triclinic SnZnCu2STeSe2 (space group P1, no. 1) by GGA-PBEsol => energy relative to the composition-weighted average of Cu2ZnSnSSe3 and Cu2ZnSnSTe3 in their P1 forms 4.335 meV atom⁻¹